Computed values

Formula & Symmetry & System & Method & Remark & Result \\
\hline
WNbS$_{3}$Se & P3m1, trigonal & - & HSEsol & - & density of states within about 0.4 eV of the Fermi level 0.323 states/eV per atom \\
Mo5Cr3N8 & P3m1 & S substituting for N (site 7 of 8), 12.5% S & optB88-vdW & - & density of states within about 0.4 eV of the Fermi level 0.638 states/eV per atom \\
Pt$_{4}$Rh & R$\bar{3}$m, rhombohedral & Ir$_{Pt}$ (next to 12 Pt), 1 out of 28 & DFT-r2SCAN & - & density of states within about 0.4 eV of the Fermi level 1.485 states/eV per atom \\
CrRu2Zn & P4/mmm & neutral O interstitial, 32-atom cell & HSEsol & - & density of states within about 0.4 eV of the Fermi level 0.393 states/eV per atom \\
α-ThSi2-type strontium disilicide & - & Ba$_{Sr}$, 1 out of 10 & r2SCAN+SOC & - & density of states within about 0.4 eV of the Fermi level 0.288 states/eV per atom \\
W$_{13}$TaTi$_{4}$ & Cm, monoclinic & far configuration & optB88-vdW & - & density of states within about 0.4 eV of the Fermi level 0.778 states/eV per atom \\
ScNi2Si & P63/mmc & - & r2SCAN+rVV10 & - & density of states within about 0.4 eV of the Fermi level 0.478 states/eV per atom \\
Sn$_{5}$Ge$_{8}$Si & Cm, monoclinic & neutral Va$_{Ge}$ (site 1 of 8), calculated in a cell of 42 atoms & DFT-HSE06 & - & density of states within about 0.4 eV of the Fermi level 0.143 states/eV per atom \\
Al$_{3}$Cu$_{3}$Ir$_{2}$ & P3m1, trigonal & neutral Va$_{Cu}$ (next to 4 Al, 3 Cu and 4 Ir), calculated in a cell of 32 atoms & vdW-DF-C09 & - & density of states within about 0.4 eV of the Fermi level 0.377 states/eV per atom \\
Ta3NbC4 & R-3m & N substituting for C (site 4 of 5), 4.17% N & DFT-HSE06 & - & density of states within about 0.4 eV of the Fermi level 0.269 states/eV per atom \\
Ti$_{2}$TaSi$_{3}$ & P2/m, monoclinic & - & DFT-r2SCAN & - & density of states within about 0.4 eV of the Fermi level 0.529 states/eV per atom \\
Zr$_{4}$CO & Pnc2, orthorhombic & neutral O$_{i}$, calculated in a cell of 24 atoms & DFT (LDA) & - & density of states within about 0.4 eV of the Fermi level 0.677 states/eV per atom \\
InAg$_{3}$Sc$_{3}$Se$_{8}$ & R$\bar{3}$m, rhombohedral & neutral Sc$_{i}$, calculated in a cell of 30 atoms & DFT-HSE06 & - & density of states within about 0.4 eV of the Fermi level 0.116 states/eV per atom \\
ZnRh$_{2}$ & I4/mmm, tetragonal & Mg$_{Zn}$, 1 out of 9 & N12 & - & density of states within about 0.4 eV of the Fermi level 1.173 states/eV per atom \\
CuAg$_{3}$ & P4/nmm, tetragonal & neutral Va$_{Cu}$, calculated in a cell of 32 atoms & DFT (LDA) & - & density of states within about 0.4 eV of the Fermi level 0.284 states/eV per atom \\
Nb$_{2}$ZrHfS$_{8}$ & C2/m, monoclinic & Br$_{S}$ (site 1 of 4), 1 out of 16 & r2SCAN+D3(BJ) & - & density of states within about 0.4 eV of the Fermi level 0.259 states/eV per atom \\
Ti$_{5}$C$_{3}$Si$_{2}$ & R$\bar{3}$m, rhombohedral & W$_{Ti}$ (site 1 of 3), 1 out of 20 & DFT-PBEsol & - & density of states within about 0.4 eV of the Fermi level 0.346 states/eV per atom \\
C49 zirconium disilicide & - & Sc$_{Zr}$, with 10% scandium & OFR2 & - & density of states within about 0.4 eV of the Fermi level 0.232 states/eV per atom \\
PtIr$_{3}$Ge$_{4}$ & Pm, monoclinic & neutral Va$_{Ir}$ (site 1 of 3), calculated in a cell of 32 atoms & DFT-r2SCAN & - & density of states within about 0.4 eV of the Fermi level 0.298 states/eV per atom \\
V7Cr & I4/mmm & Ni substituting for Cr, 1 in 4 & HSE12 & - & density of states within about 0.4 eV of the Fermi level 0.861 states/eV per atom \\
PtLa$_{6}$Se$_{5}$ & C2/m, monoclinic & Sr$_{La}$ (site 1 of 2), 1 out of 18 & DFT-HSE06 & - & density of states within about 0.4 eV of the Fermi level 0.473 states/eV per atom \\
BiPd$_{14}$Pt & Amm2, orthorhombic & neutral Va$_{Pd}$ (site 2 of 7), calculated in a cell of 32 atoms & vdW-DF-C09 & - & density of states within about 0.4 eV of the Fermi level 1.463 states/eV per atom \\
TiZr$_{5}$N$_{6}$ & C2/m, monoclinic & neutral Va$_{Zr}$ (site 3 of 3), calculated in a cell of 36 atoms & DFT-PBEsol & - & density of states within about 0.4 eV of the Fermi level 0.320 states/eV per atom \\
CaYPt2 & Fm-3m & Al substituting for Pt, 1 in 16 & DFT-r2SCAN & - & density of states within about 0.4 eV of the Fermi level 0.452 states/eV per atom \\
BiZn$_{2}$Y$_{5}$ & I4/mcm, tetragonal & - & HISS & - & density of states within about 0.4 eV of the Fermi level 0.561 states/eV per atom \\
In$_{5}$CoY & P4/mmm, tetragonal & neutral In$_{Y}$, calculated in a cell of 28 atoms & DFT-PBEsol & - & density of states within about 0.4 eV of the Fermi level 0.467 states/eV per atom \\
AlB2-type yttrium diboride & - & - & DFT-PBEsol & - & density of states within about 0.4 eV of the Fermi level 0.353 states/eV per atom \\
Pd$_{5}$CoFe$_{4}$Mn$_{2}$ & Pmm2, orthorhombic & - & HSE03 & not the ground state & density of states within about 0.4 eV of the Fermi level 0.383 states/eV per atom; spin polarisation near the Fermi level -47.15 %; largest spin moment on one atom 4.276 μB \\
Pt8Au & I4/mmm & neutral Pt vacancy (next to 1 Au and 11 Pt), 27-atom cell & TASK & - & density of states within about 0.4 eV of the Fermi level 1.335 states/eV per atom \\
Al$_{6}$Ga$_{4}$TiHf & I$\bar{4}$2m, tetragonal & - & DFT-HSE06 & - & density of states within about 0.4 eV of the Fermi level 0.311 states/eV per atom \\
Ni$_{5}$Pt$_{4}$Mn & P4/m, tetragonal & - & DFT-r2SCAN & - & density of states within about 0.4 eV of the Fermi level 0.890 states/eV per atom; spin polarisation near the Fermi level -48.08 %; largest spin moment on one atom 3.744 μB \\
Sb$_{3}$AsTe$_{3}$ & C2/m, monoclinic & neutral Va$_{Sb}$ (site 2 of 3), calculated in a cell of 42 atoms & HSE06+D3(BJ) & - & density of states within about 0.4 eV of the Fermi level 0.261 states/eV per atom \\